stishovite (SiO2) (P42/mnm), Nb substituting for Si, 1 in 8 / DFT (LDA) (remark: doubtful) / substitution energy E_sub: 2.85 eV
AlBN2 (P-4m2), Al-site Pb, 1-in-8 replacement / DFT-PBE (remark: doubtful: it includes the strain energy of another functional's geometry) / substitution energy E_sub: 9.07 eV
Ca3NbO4 (Pm-3m), Lu substituting for Ca, 1 in 12 / PET-OMat-S (machine-learned potential) / substitution energy E_sub: -0.47 eV
Mg-Pd-Au compound MgPd6Au (P4/mmm), Pd-site Ni (next to 4 Au and 8 Pd), 1-in-24 replacement / DFT-PBEsol / substitution energy E_sub: 0.42 eV
Cd2Cl3Br (P3m1), Br-site S, 1-in-4 replacement / PBE+D3(BJ) / substitution energy E_sub: 2.39 eV
Sn2Se3S, Al substituting for Sn (next to 6 Se) in a sheet, 1 in 12 / DFT-PBE / substitution energy E_sub: -0.32 eV
indium aluminum sulfide (InAlS3) (R3c), S-site Sb, 1-in-18 replacement / DFT (LDA) (remark: doubtful: it includes the strain energy of another functional's geometry) / substitution energy E_sub: 3.00 eV
Ga3AsSb2 (Pm), Ga-site Ge (site 3 of 6), 1-in-12 replacement / DFT-PBE (remark: doubtful: it includes the strain energy of another functional's geometry) / substitution energy E_sub: 0.67 eV
aluminum scandium gallium nitride (AlScGaN3) (I4mm), Ga-site Zn, 1-in-5 replacement / DFT-PBE (remark: doubtful: it includes the strain energy of another functional's geometry) / substitution energy E_sub: 1.40 eV
face-centered cubic Pt, substitutional Zn dopant, 1-in-27 replacement / DFT-PBEsol / substitution energy E_sub: -1.43 eV
InGaSb2 (P3m1), Zn substituting for In, 1 in 9 / DFT (LDA) / substitution energy E_sub: 0.21 eV
Ti2CSn MAX phase, Sn-site Ge, +1.6% biaxial strain in the (0001) plane (indexed on the ordered cell), 1 in 8 / optB86b-vdW (remark: doubtful: it includes the strain energy of another functional's geometry) / substitution energy E_sub: -0.16 eV